Q: What does DFT-PBEsol give for ScGaAl2P4 (C2/m)?
A: The electronic density of states near the Fermi level (within about 0.2 eV) is 0.279 states/eV per atom.

Task: estimate the MS-PBEl result for Cr2ZrTi2CO4 (Imm2) (with the lattice vectors of Cr2ZrTi2CN4) (remark: doubtful).
Answer: electronic density of states near the Fermi level (within about 0.2 eV) 0.487 states/eV per atom, spin polarization near EF 4.54 % and maximum spin magnetic moment on a single atom 2.855 μ_B

Task: estimate the DFT-r2SCAN result for PdNi2Si2 (I4/mmm) (at 6 GPa).
Answer: electronic density of states near the Fermi level (within about 0.2 eV) 0.568 states/eV per atom

Q: What does DFT-PBEsol give for TaPd (P4/nmm) (ε_biax = +1.5% in the (001) plane)?
A: The electronic density of states near the Fermi level (within about 0.2 eV) is 0.558 states/eV per atom, the mean Fermi speed is 4.381 10⁵ m/s, the E_strain is 6.971 meV per atom and the mean in-plane stress σ∥ (positive = tensile) is 4.748 GPa.

Task: estimate the DFT-HSE06 result for TiNb3CN3 (P3m1).
Answer: electronic density of states near the Fermi level (within about 0.2 eV) 0.321 states/eV per atom

Task: estimate the PBEsol+SOC result for rock-salt neptunium monotelluride.
Answer: electronic density of states near the Fermi level (within about 0.2 eV) 3.464 states/eV per atom, maximum spin magnetic moment on a single atom 3.534 μ_B and maximum absolute local orbital moment 3.389 μ_B

Task: estimate the DFT-r2SCAN result for Re3Cr2 (P4/mmm).
Answer: electronic density of states near the Fermi level (within about 0.2 eV) 1.001 states/eV per atom

Q: What does DFT-PBEsol give for ordered Rb0.5K0.5Co2Te2 (C2/m) (AFM, alternating (110) planes)?
A: The electronic density of states near the Fermi level (within about 0.2 eV) is 1.044 states/eV per atom, the maximum spin magnetic moment on a single atom is 0.000 μ_B and the energy difference ΔE relative to the calculation started from ferromagnetic (FM) order is 9.30 meV per Co atom.

Q: What does rev-vdW-DF2 give for Re3S3Se2Te (Cm)?
A: The electronic density of states near the Fermi level (within about 0.2 eV) is 0.382 states/eV per atom.

Q: What does rMS-RPBEl give for full-Heusler ZrCo2Ga (Fm-3m)?
A: The electronic density of states near the Fermi level (within about 0.2 eV) is 0.353 states/eV per atom, the mean Fermi speed is 3.829 10⁵ m/s, the spin polarization near EF is 89.31 % and the maximum spin magnetic moment on a single atom is 0.718 μ_B.

Task: estimate the DFT-HSE06 result for TaNb4CrC3 (Cm).
Answer: electronic density of states near the Fermi level (within about 0.2 eV) 0.340 states/eV per atom

Q: What does PBEsol+SOC give for MoFeIr2 (Pmmm) (remark: not the ground state)?
A: The electronic density of states near the Fermi level (within about 0.2 eV) is 0.813 states/eV per atom, the maximum spin magnetic moment on a single atom is 2.456 μ_B and the maximum absolute local orbital moment is 0.084 μ_B.

Q: What does GAM give for Ta5Ru (Cmmm) (+3% shear, axes [010] and [100])?
A: The electronic density of states near the Fermi level (within about 0.2 eV) is 0.833 states/eV per atom, the E_strain is 5.836 meV per atom and the shear stress is 3.523 GPa.

Task: estimate the DFT-r2SCAN result for Mo2VSi2 (P4/mbm) (+1.2% biaxial strain in the (001) plane).
Answer: electronic density of states near the Fermi level (within about 0.2 eV) 0.750 states/eV per atom, E_strain 3.959 meV per atom and mean in-plane stress σ∥ (positive = tensile) 3.922 GPa

Task: estimate the SCAN+rVV10 result for V2RhNi (P4/mmm).
Answer: electronic density of states near the Fermi level (within about 0.2 eV) 1.076 states/eV per atom and mean Fermi speed 3.372 10⁵ m/s

Task: estimate the DFT (LDA) result for FePtPdMn (I-4m2) (remark: not the ground state).
Answer: electronic density of states near the Fermi level (within about 0.2 eV) 1.089 states/eV per atom, mean Fermi speed 2.644 10⁵ m/s, spin polarization near EF -28.42 % and maximum spin magnetic moment on a single atom 3.349 μ_B

Task: estimate the DFT (LDA) result for TiNi6Al (Pmm2) (with the lattice vectors of TiCu6Al).
Answer: electronic density of states near the Fermi level (within about 0.2 eV) 1.009 states/eV per atom

Q: What does SCAN+rVV10 give for Ir2Rh3Ag (P3m1) (-0.75% [0001] uniaxial strain)?
A: The electronic density of states near the Fermi level (within about 0.2 eV) is 1.077 states/eV per atom, the E_strain is 0.740 meV per atom and the applied uniaxial stress (σ > 0 for tension) is -2.433 GPa.

Task: estimate the DFT-HSE06 result for Y4SeTe2 (R-3m).
Answer: electronic density of states near the Fermi level (within about 0.2 eV) 0.740 states/eV per atom

Q: What does vdW-DF-cx give for Sb2Al3PAs4 (Imm2)?
A: The electronic density of states near the Fermi level (within about 0.2 eV) is 0.353 states/eV per atom.

Task: estimate the TM result for InPbSb (P63mc) (ε_biax = +1.5% in the (0001) plane) (remark: doubtful).
Answer: electronic density of states near the Fermi level (within about 0.2 eV) 0.418 states/eV per atom

Q: What does DFT (LDA) give for ScTaPt4Ga2 (P-6m2) (with the lattice vectors of ScTaNi4Ga2)?
A: The electronic density of states near the Fermi level (within about 0.2 eV) is 0.377 states/eV per atom.

Task: estimate the DFT-PBEsol result for ScRu2Sb2 (I4/mmm).
Answer: electronic density of states near the Fermi level (within about 0.2 eV) 0.548 states/eV per atom

Q: What does DFT-r2SCAN give for UNi4Zn (F-43m) (ε_biax = +2.4% in the (001) plane)?
A: The electronic density of states near the Fermi level (within about 0.2 eV) is 0.967 states/eV per atom, the E_strain is 10.22 meV per atom and the mean in-plane stress σ∥ (positive = tensile) is 5.132 GPa.